the reaction HCOOH* → HCO* + OH* on Ru(10-11) was studied in optB88-vdW//rev-vdW-DF2 (remark: not checked against measurements), where its reaction energy for separately adsorbed reactants and products equals -1.10 eV.
An In atom (neighbours O at 2.06, 2.09, 2.28, 2.37 and 2.39 Å; H at 1.91 Å; nearest metal Zn at 3.15 Å; 1.91 Å from the defect) at an O vacancy holding one H (charge +1; as H on metal; the missing O was bonded to 2 In and 1 Zn; nearest metals In at 2.1 Å, In at 2.1 Å, Zn at 2.7 Å, Zn at 3.6 Å and Zn at 3.6 Å) in low-density amorphous structure of InGaZnO₄ at 5.53 grams per cubic centimetre was studied in HSE06 on r²SCAN geometries (remark: such values missed their lab check, which had only other elements; a learned potential made the glass; the sign means little, as η is near 1), where its ¹¹⁵In quadrupolar coupling constant C_Q equals -249 MHz and its asymmetry η_Q of the quadrupole coupling tensor equals 1.
the gas-phase dissociative electron attachment e⁻ + InHBr2 → InBr2 + H⁻ was studied in CCSD(T)//ωB97X-D3(BJ) (remark: not checked against measurements), where its E_th (thermochemical, 0 K) equals 2.08 eV.
gaseous MoSCl2 (name: dichlorosulfidomolybdenum) was studied in PBE0-D3(BJ)//ωB97X-D3(BJ) (remark: the singlet is spin-contaminated, so the true gap is probably about twice this), where its E(singlet) − E(triplet) equals 0.31 eV.
a homonuclear pair of neutral rubidium atoms in isolation (lowest electronic state found, relative to the separate atoms) was studied in scalar-relativistic CCSD(T) (remark: not checked against measurements), where its potential energy of interaction with the atoms 1.3 Å apart equals 73.44 eV, its potential energy of interaction with the atoms 1.4 Å apart equals 52.85 eV, its potential energy of interaction with the atoms 1.5 Å apart equals 38.41 eV, its potential energy of interaction with the atoms 1.6 Å apart equals 28.08 eV, its potential energy of interaction with the atoms 1.8 Å apart equals 15.09 eV and its potential energy of interaction with the atoms 2 Å apart equals 8.097 eV.
the aqueous cleavage of the Si-Si bond of SiH(SiH3)2-SiH3 (a cluster model of silicon) by NH2O⁻ (3 further explicit waters, etchant at 1 mol/L, an alternative to the lowest path found, associative path) was studied in PBE0-D3(BJ)/SMD//B3LYP-D4 (remark: this method missed its lab check), where its Gibbs free energy barrier at 25 °C (largest rise from the reactants or any preceding minimum) equals 88.2 kJ mol⁻¹.
Within HSE06-D3(BJ)//r²SCAN+rVV10, tetrakis(ethylmethylamido)hafnium adsorbed on amorphous Si₃N₄ with 4.3×10¹⁴ cm⁻² NH₂ and 4.3×10¹⁴ cm⁻² NH (2.33 nm² cell) (remark: not checked against measurements; one patch of a glass that a learned potential made; the slab has a lower form) is found to have a molecular adsorption energy (negative if bound) of -1.36 eV.
Within PBEsol, N at the Rh/TiN coincidence phase boundary with (111) planes facing each other and Ti-terminated TiN (one solute atom per 1.00 nm², matched at 16:13 surface cells, rotated by 13.9°, TiN strained by -0.4% and -0.4%) (remark: the same calculation in r2SCAN missed its lab check; an idealized interface, with no sites tried inside the TiN; the conductor would break within itself first) is found to have a solute-induced change in the work of separation per solute atom in the Rice-Wang model, solute on the TiN side after fracture (negative = embrittling) of -2.13 eV.